Computed values

Y₂RuGa [P4/mmm]
functional: DFT (r2SCAN)
electrons per atom (filled shells, Y 4d): 2.0
band centre from the Fermi level (filled shells, Y 4d): -1.94 eV
electrons per atom (filled shells, Ru 4d): 7.4
band centre from the Fermi level (filled shells, Ru 4d): -1.74 eV
electrons per atom (filled shells, Ga 4s): 1.2
band centre from the Fermi level (filled shells, Ga 4s): -6.28 eV

PrRu₂Si₂ [I4/mmm]
functional: DFT (r2SCAN)
nearest neighbours (Ru–Si): 2.37 Å
nearest neighbours (Pr–Ru): 3.25 Å

SrPdTe [I41md]
functional: r²SCAN+rVV10
energy above hull: 104 meV/atom
cohesive energy: 4.22 eV/atom
density: 6.65 g/cm³
formation energy with spin-orbit coupling: -1.246 eV/atom

AgAuTeSe₃ [P2₁/m]
functional: r²SCAN+rVV10
interband ε2 (3 eV): 14
interband ε2 (5 eV): 7.9

CrPSe [P2₁3]
functional: DFT (r2SCAN)
nearest neighbours (P–Se): 2.30 Å
nearest neighbours (Cr–P): 2.45 Å

La₂Pt₇Al₁₂ [P6̄]
functional: DFT (r2SCAN)
nearest neighbours (Pt–Al): 2.49 Å
nearest neighbours (La–Pt): 3.22 Å
nearest neighbours (La–Al): 3.25 Å

La₂Mg₃Ag [Pmm2]
functional: DFT (r2SCAN)
shear modulus: 20.7 GPa
Young's modulus: 52.6 GPa
Poisson ratio: 0.27
density: 4.69 g/cm³
hydrostatic bulk modulus: 36.9 GPa
universal anisotropy index: 0.31

IrAl₆Ge₂ [P6̄2m]
functional: DFT (r2SCAN)
plasma frequency: 5.13 eV
rms Fermi velocity: 10.1 ×10⁵ m/s
resistivity times mean free path: 19.7 ×10⁻¹⁶ Ω m²
lowest plasma frequency: 4.10 eV
highest plasma frequency: 6.72 eV
resistivity times mean free path along best axis: 11.9 ×10⁻¹⁶ Ω m²

Ba₂Mg₆PdGa [R3̄m]
functional: DFT (r2SCAN)
interband ε2 (0.5 eV): 55
interband ε2 (0.75 eV): 39
interband ε2 (1 eV): 36
interband ε2 (1.25 eV): 31
interband ε2 (1.5 eV): 26
interband ε2 (2 eV): 21

Sc₄CuS₂ [Cmcm]
functional: DFT (r2SCAN)
absorption of a small sphere in water (400 to 700 nm): 24 μm²/μm³
absorption of a small sphere in water (700 to 1350 nm): 7.7 μm²/μm³

Cs2Rb2PuO6 [C2/m]
functional: r²SCAN shifted to the HSE06 gap + spin-orbit coupling
refractive index at long wavelengths: 1.82
electronic permittivity: 3.30
refractive index at 589 nm: 1.90
birefringence at long wavelengths: 0.034
birefringence at 589 nm: 0.049
onset of direct absorption at 1 per μm: 2.71 eV

Mg2SnS [R-3m]
functional: DFT (r2SCAN)
absorption of a small sphere in water (400 to 700 nm): 23 μm²/μm³
absorption of a small sphere in water (700 to 1350 nm): 5.5 μm²/μm³

IrPt₆Zn [C2/m]
functional: DFT (r2SCAN)
states at Fermi level with spin-orbit coupling: 1.14 per eV per atom
cohesive energy with spin-orbit coupling: 4.95 eV/atom

KNpVCl₆ [P3̄1c]
functional: hybrid DFT (HSE06)
computed band gap: 3.8 eV

Bi2TiO5 [Pnma]
functional: hybrid DFT (HSE06)
computed least direct gap: 4.00 eV
computed band gap with spin-orbit coupling: 3.39 eV
computed least direct gap with spin-orbit coupling: 3.67 eV

Mn2N [P42/mnm]
functional: DFT (r2SCAN)
field gradient Vzz (Mn): 5.46 ×10²¹ V/m²
field gradient's asymmetry (Mn): 0.67
quadrupole coupling size (Mn): 43.6 MHz
highest NQR line (Mn): 12.2 MHz
field gradient Vzz (N): -0.03 ×10²¹ V/m²

PtSe₂ [R3̄m]
functional: r²SCAN+rVV10
mean Bader basin volume (Pt): 17.8 Å³
mean Bader basin volume (Se): 24.1 Å³

NiRh₄Al₃ [P4/mmm]
functional: DFT (r2SCAN)
density: 8.78 g/cm³

Sr₃SnGe₃ [Cmcm]
functional: DFT (r2SCAN)
absorption of a small sphere in water (400 to 700 nm): 13 μm²/μm³
absorption of a small sphere in water (700 to 1350 nm): 5.4 μm²/μm³

KCe(CO3)(PO4) [P21]
functional: r²SCAN shifted to the HSE06 gap
onset of direct absorption at 1 per μm: 2.86 eV
computed onset above band gap: 0.05 eV
onset of direct absorption at 10 per μm: 3.46 eV
direct absorption at 589 nm: 0.00 per μm
efficiency of an ideal solar cell 0.5 μm thick by direct absorption: 5.5 %

CuInS2 [R3m]
functional: DFT (r2SCAN)
reflectance (450 nm): 26 %
reflectance (550 nm): 25 %
reflectance (633 nm): 26 %
reflectance (650 nm): 26 %

LaMg₂Ga₆ [P6/mmm]
functional: DFT (r2SCAN)
electrons per atom (filled shells, Ga 4p): 2.5
band centre from the Fermi level (filled shells, Ga 4p): -3.04 eV

Rb₂OsF₈ [Imm2]
functional: r²SCAN shifted to the HSE06 gap
refractive index at long wavelengths: 1.56
electronic permittivity: 2.44
refractive index at 589 nm: 1.58
birefringence at long wavelengths: 0.041
birefringence at 589 nm: 0.043
Abbe number: 48

Cs2NiPd3F12 [C2/m]
functional: r²SCAN+U
largest spin moment within a sphere: 1.72 μB

Sr₂MgP₂ [Ibam]
functional: hybrid DFT (HSE06)
computed least direct gap: 1.97 eV
computed band gap with spin-orbit coupling: 1.97 eV

Au₆Zn₅Ga [Cmmm]
functional: DFT (r2SCAN)
unscreened plasma energy of free electrons: 8.51 eV
least unscreened plasma energy over polarisations: 8.36 eV
lowest plasmon: 11.66 eV
plasmonic quality −ε1/ε2 at 633 nm: 0.96
sunlight absorbed by an opaque piece: 20 %
daylight through a 10 nm film: 22 %

SrCoNbO₅ [C2/c]
functional: r²SCAN+U
mean Bader basin volume (Sr): 16.9 Å³
mean Bader basin volume (Co): 9.9 Å³
mean Bader basin volume (Nb): 8.8 Å³
mean Bader basin volume (O): 14.6 Å³

C₁₂H₁₄O₆ [C222₁]
functional: hybrid DFT (HSE06)
computed least direct gap: 5.08 eV
computed band gap with spin-orbit coupling: 5.06 eV

TaPtSi [Pnma]
functional: DFT (r2SCAN)
states at Fermi level with spin-orbit coupling: 0.48 per eV per atom
cohesive energy with spin-orbit coupling: 6.51 eV/atom

Co₃(AsO₄)₂ [P2₁/c]
functional: r²SCAN+U
distance to the next valence band of its spin: 0.00 eV

Sc₁₂Ni₅In [Immm]
functional: DFT (r2SCAN)
mean Bader basin volume (Sc): 15.1 Å³
mean Bader basin volume (Ni): 26.4 Å³
mean Bader basin volume (In): 41.4 Å³

MoAl₄ [Cm]
functional: DFT (r2SCAN)
states at the Fermi level per eV per atom of its element (Mo 4d): 1.03
states at the Fermi level per eV per atom of its element (Al 3p): 0.15